{"formula": "tetragonal SrS·2H₂O", "sg": "P4mm, no. 99", "xc": "DFT-HSE06", "calculated smallest direct gap [eV]": 4.96}
{"formula": "tilasite (CaMg(AsO₄)F)", "xc": "DFT-HSE06", "calculated smallest direct gap [eV]": 6.32}
{"formula": "K2PbCl6", "sg": "Fm-3m", "xc": "DFT-HSE06", "calculated smallest direct gap [eV]": 2.22}
{"formula": "monoclinic LiGeTaO₅", "sg": "Cc, no. 9", "xc": "DFT-r2SCAN", "calculated smallest direct gap [eV]": 4.24}